Relaxed structures from a DFT study of the aqueous oxidation of the Si-H bond of Si(SiH3)3-H (a cluster model of silicon) by H2O2; 1 further explicit water

They can include metastable forms and fragments. Learned potentials proposed many of the starting structures.

The reactants' complex (14 H, 3 O and 4 Si atoms, singlet), relaxed in B3LYP-D4 in a continuum of water:
21
pbc="F F F"
Si -0.163 1.183 1.757
Si 0.287 1.624 -0.505
Si -1.194 0.55 -1.974
Si 2.49 0.99 -1.007
H 0.156 3.096 -0.717
O -2.292 -2.285 1.924
O -2.052 -1.734 0.615
O 0.511 -2.483 0.213
H -1.618 1.268 2.05
H 0.543 2.182 2.603
H 0.32 -0.168 2.138
H -2.608 0.802 -1.592
H -0.954 -0.916 -1.984
H -0.983 1.064 -3.354
H 3.456 1.618 -0.065
H 2.856 1.39 -2.392
H 2.62 -0.487 -0.896
H -2.164 -1.516 2.51
H 1.067 -2.035 0.87
H -1.105 -1.998 0.446
H 0.829 -2.144 -0.639

The products' complex (14 H, 3 O and 4 Si atoms, singlet), relaxed in B3LYP-D4 in a continuum of water:
21
pbc="F F F"
Si 2.083 -2.262 1.275
Si 0.606 -0.604 0.508
Si 1.874 1.216 -0.289
Si -0.644 -1.486 -1.285
H -1.16 0.392 1.603
O -2.495 1.351 1.266
O -0.362 -0.175 1.794
O -2.055 2.482 -1.203
H 2.998 -2.654 0.17
H 2.904 -1.764 2.412
H 1.346 -3.473 1.729
H 2.765 1.757 0.774
H 2.721 0.778 -1.431
H 0.999 2.325 -0.759
H -1.499 -2.618 -0.834
H 0.283 -1.986 -2.336
H -1.529 -0.459 -1.901
H -3.297 0.812 1.186
H -2.01 1.757 -1.848
H -2.368 1.756 0.372
H -1.158 2.854 -1.201

An intermediate (14 H, 3 O and 4 Si atoms, singlet), relaxed in B3LYP-D4 in a continuum of water:
21
pbc="F F F"
Si 0.659 0.137 2.094
Si 1.028 0.374 -0.207
Si 1.827 -1.472 -1.406
Si 0.595 2.428 -1.282
H 2.495 0.853 0.07
O -1.382 -1.307 -0.269
O -0.893 0.023 -0.703
O -3.298 -0.873 1.191
H -0.677 -0.381 2.507
H 0.829 1.458 2.767
H 1.68 -0.772 2.691
H 2.643 -1.005 -2.565
H 0.795 -2.397 -1.956
H 2.738 -2.293 -0.556
H 1.564 2.579 -2.406
H 0.886 3.529 -0.318
H -0.759 2.692 -1.843
H -1.678 -1.75 -1.089
H -3.843 -0.137 0.862
H -2.949 -0.575 2.05
H -2.26 -1.112 0.365
